| formula | symmetry | system | functional | remark | result | lab value |
|---|---|---|---|---|---|---|
| HfZr3NbN5 | R3m | - | GGA-PBEsol | - | density of states within about 0.4 eV of the Fermi level 0.330 states/eV per atom | - |
| GaCa<sub>2</sub>GeAs | No. 11 | Sb<sub>Ge</sub>, substituted fraction x = 1/6 | GGA-PBEsol | doubtful: it relaxed to a cell whose proportions differ from the given one's by over 8% | density of states within about 0.4 eV of the Fermi level 0.213 states/eV per atom | - |
| AuTeH | No. 2 | neutral V<sub>Au</sub> (2-fold site), 36 atoms/cell | r2SCAN+D3(BJ) | - | density of states within about 0.4 eV of the Fermi level 0.130 states/eV per atom | - |
| A15 V<sub>3</sub>Sb | No. 223 | In<sub>Sb</sub>, substituted fraction x = 1/8 | BEEF-vdW | - | density of states within about 0.4 eV of the Fermi level 1.042 states/eV per atom | - |
| Ti4SbN2S | P-6m2 | neutral C interstitial, 32-atom cell | DFT-LDA | - | density of states within about 0.4 eV of the Fermi level 0.466 states/eV per atom | - |
| La5Ag2In | I4/mcm | neutral Ag-on-La antisite (14-fold site), 32-atom cell | DFT-LDA | - | density of states within about 0.4 eV of the Fermi level 1.264 states/eV per atom | - |
| L10 FeNi | No. 123 | - | r²SCAN | - | density of states within about 0.4 eV of the Fermi level 0.636 states/eV per atom; spin polarisation near the Fermi level -55.87 %; largest spin moment on one atom 2.913 μB | Fe0.5Ni0.5 (alloy, Fm-3m): ordered moment = 2.6 μB (for Fe, neutron diffraction and magnetometry) |
| Zn7Al | Fm-3m | neutral Zn vacancy (next to 12 Zn), 32-atom cell | r²SCAN | - | density of states within about 0.4 eV of the Fermi level 0.283 states/eV per atom | - |